TiO2 in the anatase structure, (112) film at +3% biaxial strain, space group C2/c by GGA-PBEsol (remark: not checked against measurements) => lowest zone-centre optical mode frequency (24-atom cell, LO–TO splitting neglected) 75 cm⁻¹, highest optic-mode wavenumber at the Brillouin-zone centre (cell of 24 atoms, LO–TO splitting omitted) 784 cm⁻¹